Within B3LYP-D4/C-PCM with no outer waters, [Ti(C9H6NO)(OH)3(H2O)] in water (distorted octahedral, singlet, ligand bound by 1 phenolic O and 1 ring N; ligand, in any protonation state: 8-hydroxyquinolinate) is found to have a bond length from Ti to the ligand's phenolic O of 1.970 Å, a bond length from Ti to the ligand's ring N of 2.266 Å, a shortest bond length from Ti to hydroxide of 1.844 Å, a longest bond length from Ti to hydroxide of 1.862 Å and a bond length from Ti to water of 2.311 Å.